Calculated properties

According to r²SCAN+rVV10, the (0001) surface of KPtSb2 [R3m] has a specific surface energy of 0.5 J m-2.